Computed values

The (1 1 0) facet of Ir₃Ru (space group P4/mmm, no. 123) (9.5 Å film) was studied in HSE06, where its vacuum work function equals 5.53 eV.
The (0 0 1) facet of B₃CV₃ (space group Cmcm, no. 63) (5.9 Å film) was studied in optB88-vdW, where its vacuum work function equals 4.89 eV.
The (0001) facet of S₄Ta₃ (space group P6₃/m, no. 176) (5.0 Å film) was studied in PBEsol, where its vacuum work function equals 4.25 eV.
The (1 0 1) facet of LuPb₂ (space group I4/mmm, no. 139) (7.3 Å film) was studied in r2SCAN+rVV10+SOC, where its vacuum work function equals 3.65 eV.